DFT results

We ran r²SCAN+rVV10 on a (100)-oriented surface of orthorhombic VNbO4 (#44) (thickness t = 4.0 Å) (remark: doubtful: it includes the strain energy of another functional's geometry) and found that its E_surf is 0.56 J/m2.
When rubidium substituting for potassium in CuKH3 (I4/mcm) (1 in 8) is calculated with r²SCAN+SOC, the substitution energy is 0.16 eV.
We ran PET-MAD-S 1.6 (machine-learned potential) on monoclinic InGaAsSb (#8) and found that its ΔHf is -0.27 eV per atom.
We ran PET-OMat-S (machine-learned potential) on tetragonal ScZn2 (#141) and found that its compression modulus is 71 GPa.
We ran PBE+D3(BJ) on Sn3ZnO4 (Pmm2) and found that its unit-cell parameter a is 3.820 Å, its unit cell dimension b is 7.768 Å, its unit-cell edge length c is 4.686 Å, its volumetric mass density is 5.798 g/cm^3, its mean nearest-neighbour (NN) spacing is 2.124 Å and its average layer spacing d_avg is 4.686 Å.
We ran MACE-MPA-0 (machine-learned potential) on a (010)-oriented surface of monoclinic AgCu2Sn (#11) (thickness t = 8.9 Å) and found that its E_surf is 0.68 J/m2.
We ran GGA-PBE on the (100) surface of GaAl5 (C2/m) (12.1 Å film) (remark: doubtful: the k-mesh, or the interpolation on it, may be too coarse) and found that its D(E) averaged from about 0.2 eV below to about 0.2 eV above EF is 0.402 states/eV per atom.
We ran GGA-PBE on a neutral vacant tantalum site (Va_Ta) in orthorhombic Ta2O5 (tantalum pentoxide) (#65) (biaxial ε∥ = +1.5% on (001), 42 atoms/cell) (remark: doubtful) and found that its net magnetic moment of the simulation cell (spin only) is 4.988 μ_B and its max. atomic spin moment ms is 1.157 μ_B.